| crystal | system | method | remark | QTAIM atomic charge of O in the ground state [e] | O Bader charge variation ΔQ with respect to the perfect lattice [e] |
|---|---|---|---|---|---|
| monoclinic HfO2 | interstitial tungsten (W(i)), charge 0, atom: O with 3 Hf at 2.13 to 2.17 Å and 1 W at 2.17 Å, 2.2 Å from the defect | r2SCAN | the ground state's spin is unsure | -1.29 | 0.00 |